Crystal & Symmetry & System & Method & Remark & Result \\
\hline
Pd13In3 & Amm2 & neutral Pd vacancy (site 2 of 7), 32-atom cell & GGA-PBEsol & - & DOS near E$_F$ (about ±0.4 eV) 0.873 states/eV per atom \\
tetragonal Bi1 Hf1 Mg1 & I4/mmm & - & AM05 & - & DOS near E$_F$ (about ±0.4 eV) 0.460 states/eV per atom \\
tetragonal Al4 Cu1 Pd2 & P4/mmm & - & BEEF-vdW & - & DOS near E$_F$ (about ±0.4 eV) 0.300 states/eV per atom \\
tetragonal As1 Mg2 P1 Pt5 & P4mm & - & MS-B86bl & - & DOS near E$_F$ (about ±0.4 eV) 0.297 states/eV per atom \\
trigonal Ba2 In1 Zn6 & P$\bar{3}$m1 & - & LDA & - & DOS near E$_F$ (about ±0.4 eV) 0.488 states/eV per atom \\
orthorhombic Ag3 Ba4 Ga1 & Pmm2 & neutral Ba vacancy (V$_\text{Ba}$) (next to 6 Ag and 1 Ga), 32-atom simulation cell & HSE & - & DOS near E$_F$ (about ±0.4 eV) 0.637 states/eV per atom \\
tetragonal As4 Cu1 La2 Ni3 & P$\bar{4}$m2 & Li-for-Cu substitution (Li$_\text{Cu}$), substituted fraction x = 1/4 & HSE & - & DOS near E$_F$ (about ±0.4 eV) 0.275 states/eV per atom \\
trigonal Co3 Fe3 Ni4 & P3m1 & Ru-for-Fe substitution (Ru$_\text{Fe}$) (site 3 of 3), x_Ru = 11.1% & r²SCAN & - & DOS near E$_F$ (about ±0.4 eV) 0.834 states/eV per atom; degree of spin polarisation around E$_F$ -59.39 %; net magnetic moment of the simulation cell (spin only) 47.98 Bohr magnetons; maximum spin magnetic moment on a single atom 2.900 Bohr magnetons \\
trigonal Bi1 Ir1 Y1 & P31m & neutral Bi vacancy (V$_\text{Bi}$), 27-atom simulation cell & r²SCAN & - & DOS near E$_F$ (about ±0.4 eV) 0.444 states/eV per atom \\
rhombohedral Al2 C5 Hf2 Ti2 & R$\bar{3}$m & Si-for-C substitution (Si$_\text{C}$) (5-fold site), substituted fraction x = 1/15 & GAM & doubtful: the cells may differ in a second way, such as a distortion that only some of them made, so their differences needn't come from the stated change & DOS near E$_F$ (about ±0.4 eV) 0.287 states/eV per atom \\
RuCu2Al3 & P4/mmm & neutral Ru vacancy, 24-atom cell & GGA-PBEsol & doubtful & DOS near E$_F$ (about ±0.4 eV) 0.291 states/eV per atom \\
cubic O6 Pt1 Ra2 Sr1 & Fm$\bar{3}$m & - & GGA-PBEsol & - & DOS near E$_F$ (about ±0.4 eV) 0.649 states/eV per atom \\
tetragonal Ag1 Ba4 Zn1 & P4/mmm & Cd-for-Zn substitution (Cd$_\text{Zn}$), substituted fraction x = 1/4 & vdW-DF2 & - & DOS near E$_F$ (about ±0.4 eV) 1.087 states/eV per atom \\
tetragonal Co1 Ir2 Mn1 & P4/mmm & Cr-for-Mn substitution (Cr$_\text{Mn}$), substituted fraction x = 1/8 & r²SCAN & doubtful: the cells may be in different spin or electronic states, so their differences needn't come from the stated change & DOS near E$_F$ (about ±0.4 eV) 0.899 states/eV per atom; degree of spin polarisation around E$_F$ 21.76 %; net magnetic moment of the simulation cell (spin only) 25.66 Bohr magnetons \\
cubic Au1 Cr4 Ga1 S8 & F$\bar{4}$3m & - & GGA-PBEsol & not the ground state & DOS near E$_F$ (about ±0.4 eV) 0.271 states/eV per atom; degree of spin polarisation around E$_F$ 73.22 %; maximum spin magnetic moment on a single atom 2.716 Bohr magnetons \\
tetragonal Ag1 Bi1 Mg1 & P4/nmm & Ge-for-Bi substitution (Ge$_\text{Bi}$), substituted fraction x = 1/8 & GGA-PBEsol & - & DOS near E$_F$ (about ±0.4 eV) 0.236 states/eV per atom \\
Ta8CuN9 & R3m & close pair & r2SCAN+SOC & - & DOS near E$_F$ (about ±0.4 eV) 0.243 states/eV per atom; binding energy E$_b$ of the defect pair (negative for attraction) -1.077 eV \\
trigonal Bi2 Pd1 Zr6 & P31m & neutral Zr vacancy (V$_\text{Zr}$) (13-fold site), 27-atom simulation cell & HSE & - & DOS near E$_F$ (about ±0.4 eV) 0.634 states/eV per atom \\
2H-tantalum disulfide & - & Si-for-S substitution (Si$_\text{S}$), substituted fraction x = 1/16 & vdW-DF3-opt1 & - & DOS near E$_F$ (about ±0.4 eV) 0.645 states/eV per atom \\
Y2PdAg & Fm-3m & Pb substituting for Ag, 12.5% Pb & r2SCAN+rVV10 & - & DOS near E$_F$ (about ±0.4 eV) 0.611 states/eV per atom \\
rhombohedral Ni2 Se3(0001) surface & R$\bar{3}$c & 10.4 Å slab & LDA & - & DOS near E$_F$ (about ±0.4 eV) 0.645 states/eV per atom \\
orthorhombic Au3 Cu13 & Amm2 & - & r²SCAN & - & DOS near E$_F$ (about ±0.4 eV) 0.282 states/eV per atom \\
tetragonal Bi2 Cu2 In1 O4 Se2 & I4/mmm & Sn-for-In substitution (Sn$_\text{In}$), substituted fraction x = 1/4 & LDA & - & DOS near E$_F$ (about ±0.4 eV) 0.240 states/eV per atom \\
monoclinic ordered TiS$_{0.5}$Te$_{1.5}$ & Pm & Bi-for-Te substitution (Bi$_\text{Te}$) (site 2 of 3), substituted fraction x = 1/12 & MS-PBEl & - & DOS near E$_F$ (about ±0.4 eV) 0.430 states/eV per atom \\